Simulation summary

Q: What does HISS give for Mg3Si2 [P4/mbm]?
A: The DOS near E_F (about ±0.2 eV) is 0.223 states/eV per atom.

Q: What does PBEsol give for K3CdH5 [I4/mcm]?
A: The Debye characteristic temperature from elastic data is 281.1 K.

Task: estimate the r2SCAN result for In2Pb [C2/m, No. 12] (remark: without LO-TO splitting).
Answer: ω_max(Γ) 96 cm-1

Q: What does PBEsol give for antiperovskite Er3InN (remark: doubtful)?
A: The ΔE_f is -1.06 eV/atom.

Task: estimate the LDA result for TaIn2F8 [C2/m, No. 12].
Answer: DOS near E_F (about ±0.4 eV) 0.060 states/eV per atom

Q: What does HSE06 give for BaNa2SnS2Se2 [C2, No. 5]?
A: The calculated electronic band gap is 3.14 eV.

Task: estimate the r2SCAN result for ordered Cs0.5K0.5HS [Pm, No. 6].
Answer: conduction-band effective mass 0.41 m_0

Q: What does PBEsol give for InAl2P2As [I-4m2, No. 119] (-4.5% biaxial strain in the (110) plane)?
A: The calculated electronic band gap is 0.99 eV.

Task: estimate the r2SCAN result for HfPb2GeO8 [Pmmm].
Answer: orientationally averaged effective hole mass (harmonic average) 2.217 m_0

Q: What does HSE12 give for ordered Mg0.75Hg0.25Se0.5Te0.5 [P3m1, No. 156] (on the lattice of Cd3HgSe2Te2)?
A: The calculated electronic band gap is 1.57 eV.

Task: estimate the PBEsol result for ordered In0.5Al0.5P [P3m1, No. 156] (-1.5% uniaxial strain along [0001]).
Answer: V/N 22.6 Å³/atom

Q: What does r2SCAN give for In3Ga3AlAs7 [R3m, No. 160]?
A: The lowest optical-branch frequency at the BZ center (negative for an imaginary mode) is 29.68 cm-1, the mean phonon thermal conductivity κ_ph at a temperature of 300 K is 16.99 W/(m K), the in-plane (⊥ c) lattice thermal conductivity at 300 K is 19.25 W/(m K), the κ_L,c(300 K) is 12.47 W/(m K) and the orientation-averaged phonon thermal conductivity at 300 K for isotopically pure material is 17.11 W/(m K).

Q: What does PBEsol on HSE06 bands + SOC give for ZnAlPSe [R3m, No. 160] (+1.6% biaxial strain in the (0001) plane)?
A: The electron mobility averaged over all directions at 300 K is 174.0 cm²/(V s), the average electron mobility μ_e parallel to the strain plane at 300 K is 187.2 cm²/(V s), the electron mobility μ_⊥ (perpendicular to the strained plane, T = 300 K) is 147.6 cm²/(V s), the orientation-averaged mobility of holes at 300 K is 96.51 cm²/(V s), the μ_p (∥ strained plane, avg., 300 K) is 45.07 cm²/(V s) and the μ_h,⊥ (⊥ to strained plane, T = 300 K) is 199.4 cm²/(V s).

Task: estimate the RS-DDH+SOC result for Na3Ag3As2 [R-3m, No. 166].
Answer: calculated electronic band gap 0.69 eV

Task: estimate the SevenNet-0 (machine-learned potential) result for Fe2BiSbO8 [Immm, No. 71] (+1.6% uniaxial strain along [100]).
Answer: E_strain 1.874 meV per atom and tension-positive uniaxial stress 3.077 GPa

Task: estimate the HSE06 result for Sr2Cu [I4/mcm] (on the lattice of Sr2Au).
Answer: calculated electronic band gap 0.00 eV

Task: estimate the PBEsol result for La2GaTe [R-3m].
Answer: ΔE_f -0.99 eV/atom

Task: estimate the GW (G0W0 from HSE06) result for ordered In0.5Ga0.25Al0.25S [I-4, No. 82].
Answer: calculated electronic band gap 2.56 eV

Task: estimate the r2SCAN result for SrAs2Se2S2 [P1].
Answer: crystallographic density D_x 3.853 g/cm³, average distance from each atom to its closest neighbor 2.395 Å, unit-cell edge length a 5.714 Å, cell length b 6.073 Å, lattice parameter c 6.246 Å and average S nearest-neighbor distance 2.246 Å

Task: estimate the HSE06 result for TaW2Cr [Imm2, No. 44].
Answer: lowest optical-branch frequency at the BZ center (negative for an imaginary mode) 152.4 cm-1

Q: What does DD-r²SCANH give for ordered In0.5Al0.5P0.5As0.5 [P3m1, No. 156]?
A: The calculated lowest direct band-gap energy E_dir is 2.179 eV.

Q: What does HSE06 give for ZnHfN2 [P3m1, No. 156]?
A: The ΔE_f is -1.06 eV/atom.

Q: What does PBEsol give for Sr4NiPtCu2P4 [Imm2, No. 44] (+1% biaxial strain in the (001) plane)?
A: The V/N is 20.5 Å³/atom.

Q: What does r2SCAN give for BaAuAgGe2 [I-4m2, No. 119]?
A: The ρλ along the c-axis is 11.69 10⁻¹⁶ Ω m².